Simulation summary

Task: estimate the DFT (r2SCAN) result for the (221) facet of Pd2CuSb (Fm-3m).
Answer: surface energy 1.00 J m-2

Task: estimate the DFT (r2SCAN) result for the (110) facet of Ti4Ni5Sb5 (I-4) (ISPIN = 1).
Answer: surface energy 1.51 J m-2

Task: estimate the DFT (r2SCAN) result for the (010) surface of RhGe (Pnma).
Answer: surface energy 1.58 J m-2

Task: estimate the DFT (r2SCAN) result for the (103) surface of SrCaAlTaO6 (I-4).
Answer: surface energy 1.50 J m-2

Q: What does DFT (r2SCAN) give for the (13-1) surface of Cs12Ag6Bi5AuCl36 (C2/m)?
A: The surface energy is 0.17 J m-2.

Q: What does DFT-PBEsol give for the (001) facet of NiPbBi2 (Pnma) (ISPIN = 1)?
A: The surface energy is 0.25 J m-2.

Task: estimate the r2SCAN+rVV10 result for the (213) surface of In4Sb3Se (I-42m).
Answer: surface energy 0.42 J m-2

Q: What does r2SCAN+rVV10 give for the (001) facet of W10Mo5Tc3SnBi (Amm2)?
A: The surface energy is 0.42 J m-2.

Task: estimate the DFT-PBEsol result for the (101) surface of Ir4BeB3 (I4/mcm).
Answer: surface energy 1.86 J m-2

Task: estimate the DFT (r2SCAN) result for the (112) surface of Cs2Ba4NiZn4Si29 (I-4) (no spin).
Answer: surface energy 0.92 J m-2

Task: estimate the DFT (r2SCAN) result for the (100) facet of CaCu4Al (Cmmm).
Answer: surface energy 1.30 J m-2

Q: What does DFT (r2SCAN) give for the (001) facet of Sc2SiAs (I41/amd)?
A: The surface energy is 0.79 J m-2.